DFT results

Zr4NbAu3 (space group P4/mmm) was studied in HSE06 hybrid DFT, where its average DOS within approximately ±0.4 eV of the Fermi level equals 0.798 states/eV per atom.

The (11-20) surface of KOsF6 (space group R-3) (7.5 Å film) was studied in optPBE-vdW, where its magnetic moment per atom equals 0.38 Bohr magnetons per atom.

Within PET-OMat-S (machine-learned potential), the Hf-Mn-Ir compound Hf3MnIr2 (space group P4/mmm) is found to have a lowest Γ-point phonon frequency excluding acoustic modes (imaginary reported as negative) of 64.16 cm-1.

gold cobalt fluoride (AuCoF6) (space group P-1) was studied in r²SCAN+rVV10, where its effective mass of electrons equals 3.00 m₀.

iron nickel boride (Fe5Ni3B4) (space group Amm2) was studied in DFT (PBEsol), where its average volume per atom equals 8.6 Å³ per atom.

A neutral Al vacancy (V_Al) in AgAlGeS4 (space group I-4) (vs. pure elements, 35 atoms/cell) was studied in DFT (PBEsol), where its E_form equals 5.72 eV.

Within DFT (PBEsol), Sb at the Pb position (Sb_Pb) in laurionite-type HIOPb (doped with 25% antimony) (remark: doubtful) is found to have a theoretical widest band gap in the vicinity of the Fermi level of 1.432 eV.

Within HSE06 hybrid DFT, the Ba-Au-Ag-Sn compound Ba2AuAg3Sn4 (space group P-4m2) is found to have an average DOS within approximately ±0.4 eV of the Fermi level of 0.421 states/eV per atom.

Within r2SCAN meta-GGA, the Ir-Ni-Cu-Ag compound IrNi6Cu2Ag3 (space group Immm) (remark: doubtful) is found to have a formation enthalpy of 0.26 eV per atom.

Ru substituting for Co in Fe6CoPt (space group Pmmm) (1 in 4) was studied in MACE-MPA-0 (machine-learned potential), where its substitution energy equals 0.48 eV.

Al4Co4Ir2NiPtTi4 (space group I-42m) was studied in N12, where its theoretical band gap equals 0.00 eV.

Within DFT (PBEsol), Rh at the Ge position (Rh_Ge) in chalcopyrite-type GeP2Zn (1 of 10 replaced) (remark: doubtful) is found to have a net spin magnetic moment per cell of 0.309 Bohr magnetons and a maximum local spin moment of 0.084 Bohr magnetons.

Within HISS, the (100) surface of Ag3Sn (space group Imm2) (9.4 Å film) is found to have a theoretical band gap of 0.00 eV. In the lab, bulk Ag3Sn (Pmmn) shows a band gap of 0 eV (a metal, no gap).

A neutral Pd vacancy (site 1 of 4) in MoPd9Ag2 (space group P4/mmm) (24-atom cell) was studied in optB88-vdW, where its average DOS within approximately ±0.4 eV of the Fermi level equals 0.982 states/eV per atom.

Within HSE06 hybrid DFT, Sr at the Ba position (Sr_Ba) (10-fold site) in Ba4Br6O (space group P63mc) (1 of 16 replaced) is found to have a substitution energy of 0.38 eV.

Ge2SeSn2Te3 (space group Cm) was studied in r2SCAN meta-GGA, where its formation enthalpy equals -0.17 eV per atom.